Simulation summary

[HSE06+BSE] lithium tantalate (LiTaO3) (Pnma), at a pressure of 12 GPa: refractive index at 589 nm including excitonic effects = 2.422 [measured: LiTaO3 (R3c) at ambient pressure: refractive index = 2.18 (single crystal, at 633 nm, listed as n0)]
[HSE06+BSE] LiKSe (P4/nmm): refractive index at 589 nm including excitonic effects = 2.320
[HSE06+BSE] CdSiN2 (I-42d), under biaxial strain of -2.4% in the (001) plane: refractive index at 589 nm including excitonic effects = 2.361
[G0W0+BSE] ilmenite CdSnO3 (R-3), +2.4% uniaxial strain along [1-100]: refractive index at 589 nm including excitonic effects = 2.116
[HSE06+BSE] LuAlH6 (R-3m), at 4 GPa: refractive index at 589 nm including excitonic effects = 2.779
[G0W0+BSE] rhombohedral BiAlO3 (R3c), +1% biaxial strain in the (10-10) plane: refractive index at 589 nm including excitonic effects = 2.501
[HSE06+BSE] Zn4Si3GeO12 (P-1): refractive index at 589 nm including excitonic effects = 2.002
[HSE06+BSE] Ga4CaO7 (C2/c): refractive index at 589 nm including excitonic effects = 1.877